Calculated properties

* Mg2IrGe2 (space group P4/mbm): r2SCAN absorption cross section per unit volume of a small sphere in water from 400 to 700 nm 12 μm²/μm³, absorption cross section per unit volume of a small sphere in water from 700 to 1350 nm 5.9 μm²/μm³
* CrZnSiO$_{5}$ (space group #2): HSE06 calculated VBM–CBM gap 1.64 eV
* Zn$_{4}$Pt$_{5}$Rh (space group #123): r2SCAN ε$_{2}$ at 3 eV excluding the intraband (Drude) term 12, ε$_{2}$ at 5 eV excluding the intraband (Drude) term 6.1
* Sc$_{3}$CSb (space group #65): r2SCAN E$_{f}$ -0.88 eV/atom
* SrPbIn2I6 (space group R3): r2SCAN+rVV10 calculated VBM–CBM gap 2.61 eV
* AlRu$_{2}$Y$_{2}$ (space group #15): r2SCAN Y 4d orbital occupancy per atom 1.9, occupied Y 4d band center relative to the Fermi level -2.06 eV, Ru 4d orbital occupancy per atom 7.6, occupied Ru 4d band center relative to the Fermi level -1.93 eV, Al 3p orbital occupancy per atom 2.1, occupied Al 3p band center relative to the Fermi level -2.58 eV
* IrGd$_{6}$O$_{12}$ (space group #148): r2SCAN G-modulus 66.6 GPa, Young's modulus 174 GPa, ν 0.30, density 8.24 g/cm^3, bulk modulus 148 GPa, universal anisotropy index A^U 0.05
* Nb$_{2}$C (space group #164): r2SCAN G-modulus 99.7 GPa, Young's modulus 262 GPa, ν 0.31, density 7.75 g/cm^3, bulk modulus 231 GPa, universal anisotropy index A^U 1.9 [experiment: density = 7.85 g/cm³ (Mo2C type, x-ray)]
* GaCr$_{2}$C (space group #166): r2SCAN C 2p orbital occupancy per atom 3.3, occupied C 2p band center relative to the Fermi level -4.69 eV
* Y8AuGe3Te4 (space group R-3m): r2SCAN+rVV10 Y 4d orbital occupancy per atom 2.0, occupied Y 4d band center relative to the Fermi level -2.64 eV, Au 5d orbital occupancy per atom 9.6, occupied Au 5d band center relative to the Fermi level -5.28 eV, Ge 4s orbital occupancy per atom 1.4, occupied Ge 4s band center relative to the Fermi level -8.12 eV
* Y$_{6}$Sb$_{2}$Te$_{3}$Se (space group #12): r2SCAN+rVV10 ε$_{2}$ at 0.5 eV excluding the intraband (Drude) term 54, ε$_{2}$ at 0.75 eV excluding the intraband (Drude) term 20, ε$_{2}$ at 1 eV excluding the intraband (Drude) term 13, ε$_{2}$ at 1.25 eV excluding the intraband (Drude) term 6.2, ε$_{2}$ at 1.5 eV excluding the intraband (Drude) term 4.1, ε$_{2}$ at 2 eV excluding the intraband (Drude) term 4.3
* EuK$_{2}$P$_{4}$O$_{12}$ (space group #82): r2SCAN mean K Bader volume 19.6 Å3, mean Eu Bader volume 18.0 Å3, mean P Bader volume 2.9 Å3, mean O Bader volume 16.5 Å3